Simulation summary

According to PBEsol, a Fe-on-Co substitution (site 3 of 3) in TaWCo4 (P-6m2) (4.17% Fe) has a DOS near E_F (about ±0.4 eV) of 1.426 states/eV per atom, a DOS spin polarization near E_F of -0.95 %, a total spin moment per cell of 3.188 μ_B and a largest on-site spin moment of 1.227 μ_B.
At the PBE level, Y3Fe2 (P63/m) shows a DOS near E_F (about ±0.4 eV) of 1.142 states/eV per atom, a DOS spin polarization near E_F of -28.03 % and a largest on-site spin moment of 1.059 μ_B.